Computed values

Rb5AlO4 [Pbca] was studied in r2SCAN meta-GGA, where its volume per atom equals 22.1 Å^3/atom.
Within r2SCAN+rVV10, LT-HfMo₂O₈ is found to have an E_f of -2.54 eV atom⁻¹.
O1-NiO₂ [P3̄m1] was studied in r2SCAN+U, where its net spin moment equals 0.00 μB per atom.
Within DFT (PBEsol), a (010)-oriented Al1 Ba1 Ga3 N6 Th1 surface [P1] is found to have an E_surf of 1.22 J m-2.
Within HSE06 hybrid DFT, I4 Sr1 Zn1 [Pnma] is found to have a computed VBM–CBM gap of 4.01 eV.
a (101̄2)-oriented Be2 Ga1 N1 surface [P6₃/mmc] was studied in r2SCAN meta-GGA, where its work function Φ equals 3.69 eV.
Bi4 Sc5 Te1 [I4/m] was studied in Ziman's formula (on r2SCAN's electron-phonon coupling, with PBEsol's spin-orbit correction), where its phonon-limited TCR at 300 K (r2SCAN, including any SOC correction) equals 0.362 % per K.
Within HSE06 hybrid DFT, Li2 Nb4 O11 [R3̄c] is found to have a volume per atom of 11.9 Å^3/atom.
Within r2SCAN meta-GGA, Ag5 Sc6 [Immm] is found to have a shear modulus of 28 GPa and a tensile modulus of 74 GPa.
Within HSE06 hybrid DFT, Ga2 In1 N3 [P6₁] is found to have a computed VBM–CBM gap of 2.12 eV.
Within r2SCAN+rVV10, O3 Rh1 Sc1 [R3c] is found to have a computed VBM–CBM gap of 1.62 eV.
Within Boltzmann equation in r2SCAN+U, delafossite CuScO₂ [R3̄m] (temperature: 300, grain: 20) is found to have a κ_l,avg (300 K, phonon BTE, r2SCAN+U) of 23.82 W/m-K, a lowest directional κ_L at 300 K (r2SCAN+U, phonon BTE) of 19.96 W/m-K, a mean fractional linewidth ⟨Γ/ω⟩ at T = 300 K from the r2SCAN+U phonon Boltzmann equation of 1.66 %, a relative contribution of phonon coherences to the lattice thermal conductivity at 300 K (BTE, r2SCAN+U) of 0.64 % and a r2SCAN+U direction-averaged lattice thermal conductivity κ_L for 20 nm grains at 300 K of 8.0 W/m-K.